At the PBE+D3(BJ) level, orthorhombic N₂Na₃O₆P in Imm2, #44 shows a formation energy per atom of -1.20 eV atom⁻¹.